Computed values

According to r²SCAN, rhombohedral B8MoTi2V (R3m, no. 160) has a D_calc of 5.29 g cm⁻³, an energy above the convex hull of competing phases of 27 meV/atom, a cohesion energy of 6.60 eV per atom and a Fermi-level density of states of 0.22 per eV per atom. At the r²SCAN level, tetragonal C3CoFeGeTa2Ti (P4mm, no. 99) shows a D_calc of 10.31 g cm⁻³, an energy above the convex hull of competing phases of 97 meV/atom, a cohesion energy of 6.82 eV per atom and a Fermi-level density of states of 0.35 per eV per atom. According to r²SCAN, orthorhombic Al2O6W (Pbcn, no. 60) has a D_calc of 6.49 g cm⁻³, an energy above the convex hull of competing phases of 22 meV/atom and a cohesion energy of 6.42 eV per atom. At the r²SCAN level, trigonal GaSi3 (P3, no. 143) shows a D_calc of 3.13 g cm⁻³, an energy above the convex hull of competing phases of 30 meV/atom, a cohesion energy of 4.18 eV per atom and a Fermi-level density of states of 0.06 per eV per atom. According to r²SCAN, rhombohedral Ca3Ru (R-3c, no. 167) has a D_calc of 2.79 g cm⁻³, a cohesion energy of 2.92 eV per atom and a Fermi-level density of states of 0.628 per eV per atom. According to r²SCAN, orthorhombic SiY2 (Pnma, no. 62) (spin polarisation off) has a D_calc of 4.50 g cm⁻³, a cohesion energy of 4.90 eV per atom and a Fermi-level density of states of 0.867 per eV per atom. According to r²SCAN+rVV10, tetragonal AgFeTe4Zn2 (I-42m, no. 121) has a D_calc of 5.81 g cm⁻³ and a cohesion energy of 2.94 eV per atom. At the r²SCAN level, rhombohedral AgOPt3 (R-3m, no. 166) shows a D_calc of 16.30 g cm⁻³, an energy above the convex hull of competing phases of 286 meV/atom, a cohesion energy of 4.50 eV per atom and a Fermi-level density of states of 0.69 per eV per atom. At the r²SCAN+rVV10 level, In3NbS6 (C2/m) shows a D_calc of 4.66 g cm⁻³, an energy above the convex hull of competing phases of 12 meV/atom and a cohesion energy of 4.22 eV per atom. According to r²SCAN, RaAg2Au4 (C2/m) has a D_calc of 12.67 g cm⁻³, an energy above the convex hull of competing phases of 23 meV/atom, a cohesion energy of 3.33 eV per atom and a Fermi-level density of states of 0.24 per eV per atom. Experiment gives OsSbTe (arsenopyrite type, P21/c) a density of 10.96 g/cm³ (298 K, X-ray density). According to r²SCAN+rVV10, OsSbTe (P21) has a D_calc of 10.91 g cm⁻³, an energy above the convex hull of competing phases of -14 meV/atom and a cohesion energy of 4.77 eV per atom. According to r²SCAN, Cu4Mn3FeIn8O20 (Pmm2) has a D_calc of 6.29 g cm⁻³, an energy above the convex hull of competing phases of 20 meV/atom and a cohesion energy of 4.60 eV per atom.